DFT results

A $\mathrm{Mn_{Al}}$ center in AlRu (#221) was studied in PBEsol, where its m$_{loc}$(Mn defect), sign relative to the total moment of the cell equals 2.42 μ_B.

Mn on Ni's site in NiSi (Pnma) was studied in PBEsol, where its m$_{loc}$(Mn defect), sign relative to the total moment of the cell equals 0.70 μ_B.